Simulation summary

r2SCAN-D4//ωB97X-D3(BJ) run on gaseous Ni(dmap)2, name: bis(1-dimethylamino-2-propoxo)nickel (remark: not checked against measurements) finished: vertical ionization energy = 5.86 eV, first adiabatic ionization energy = 5.67 eV, adiabatic electron affinity (AEA) = 0.04 eV, anion vertical electron detachment energy (VEDE) = 0.56 eV